Formula  Symmetry  System  Functional  Remark  Surface energy [J/m²]
Zr4N3(100) surface  I4/mmm, no. 139  11.4 Å film  HSE06  doubtful: it includes the strain energy of another functional's geometry  1.58
Nb3N2(10-11) surface  R-3c, no. 167  6.5 Å film  MACE-MPA-0 (machine-learned potential)  -  2.25